Simulation summary

At the r2SCAN+rVV10 level, orthorhombic antipolar HfO2 (space group No. 61, Pbca) containing aluminum on 6.25% of its cation sites and charge-balancing oxygen vacancies on 1.56% of its O sites (epitaxial constraint: polar phase (111), biaxial strain 0%, orientation of lowest energy for this phase, 1 SQS, Hf30Al2O63) shows a mean Bader charge of Al of 2.60 e, a mean Bader charge of Hf of 2.73 e and a mean Bader charge of O of -1.38 e.